{"formula": "Ti(C6H6)2 bound to the Si-terminated (210) face of TiSi (unit cell with b < c < a)", "xc": "RPBE//rev-vdW-DF2", "remark": "the same calculation in rev-vdW-DF2 missed its lab check", "chemisorption or physisorption energy (negative if bound) [eV]": 0.09, "E_f [reference phases: Ti(s), CH4(g), H2(g)] [eV]": 14.54}
{"formula": "e + WOCl3 → O + WCl3+ + 2e (dissociative ionization, gas phase)", "xc": "B2GP-PLYP-D3(BJ)//ωB97X-D3(BJ)", "remark": "not checked against measurements; a ground state's spin is unsure", "0 K thermochemical threshold energy [eV]": 15.41}
{"formula": "β-Si3N4(0001) with 6.0 × 10¹⁴ NH2/cm² and 6.0 × 10¹⁴ NH/cm²", "case": "etch step (*N)2(*NH)SiCl + HF(g) + H2O(g) → (*N)2(*NH)SiF + HCl(g) + H2O(g) (HF replacing Cl, with H2O as the proton's relay), simulation box with 1.50 nm² in-plane area", "xc": "transition-state theory on HSE06-D3(BJ)//r2SCAN+rVV10", "remark": "r2SCAN+rVV10 missed its lab check on barriers", "log10 of the rate constant in s⁻¹ for reaction from the adsorbed state at 25 °C": -16.1, "log10 of the rate constant in s⁻¹ for reaction from the adsorbed state at 250 °C": -3.6, "log10 of the rate constant in s⁻¹ for reaction from the adsorbed state at 600 °C": 3.1}
{"formula": "polar orthorhombic (Pca21) HfO2 with Y on 12.5% of the cation sites and compensating vacancies on 3.12% of the O sites", "case": "(111) film at 0% biaxial strain, one quasi-random Hf28Y4O62 cell", "xc": "r2SCAN+rVV10", "CN_eff(Y)": 6.8, "mean interatomic distance from Y to its bonded neighbors [Å]": 2.286, "CN_eff(Hf)": 6.5, "mean interatomic distance from Hf to its bonded neighbors [Å]": 2.125, "CN_eff(O)": 3.4, "mean interatomic distance from O to its bonded neighbors [Å]": 2.138}